Within r2SCAN+rVV10, an orthorhombic (Pca2_1) Hf₀.₅Zr₀.₅O₂(001) ferroelectric capacitor with Ti-terminated TiN(111) electrodes at zero bias (8 cation planes thick, ordered alloy, rock-salt TiN strained to fit the film, abrupt single-domain model, polarization counted from cubic fluorite, with Nb in place of the metal of the electrode's first plane at its top interface, polarized away from the top interface, at the interface that the polarization points away from) (remark: not checked against measurements; the film became distorted at an interface) is found to have a N_contacts/A for Hf(film)–Nb(electrode) of 12.6 per nm², a shortest distance from a film hafnium atom to an electrode niobium atom of 2.97 Å and a mean contact distance d(Hf_film–Nb_electrode) of 3.45 Å.